First-principles data

ordered Hf0.5Zr0.5O2 (space group Pc, No. 7), (La_Hf–Si_Hf) defect complex, polar orthorhombic phase, Hf and Zr in alternate (001) planes, charge 0, spin 1/2, about C1 symmetry, nucleus: Zr with 7 O at 2.05 to 2.26 Å, 2.26 Å from the atom with the most spin by HSE06 (remark: a lower, rearranged state exists; the isotropic part is numerically unsure by about 3 MHz; the isotropic part lacks core polarization) → isotropic ⁹¹Zr hyperfine coupling a 11.7 MHz
baddeleyite (ZrO2), (Cl_O–Y_Zr) defect complex, charge -1, spin 1/2, on the O site with 3 Zr at a mean 2.09 Å, about C1 symmetry, nucleus: Zr with 7 O at 2.06 to 2.29 Å, 3.11 Å from the atom with the most spin by r2SCAN on HSE06 geometries (remark: hardly checked against measurements for such a metal; much of the isotropic part may be the PAW potential's error; the isotropic part is numerically unsure by about 3 MHz; the orbital term is left out, and may be large; the isotropic part lacks core polarization; in a test radical the isotropic part was over 25% off the all-electron value) → isotropic ⁹¹Zr hyperfine coupling a 28.8 MHz